Task: estimate the WC result for tetragonal ordered Sc0.5In0.5N [P4/mmm] (+1.5% uniaxial strain along [001]).
Answer: CBM effective mass 0.11 mₑ

Q: What does PBE give for tetragonal Pb3Mg2Se5 [I4/mmm] (-1.6% uniaxial strain along [100])?
A: The CBM effective mass is 0.21 mₑ.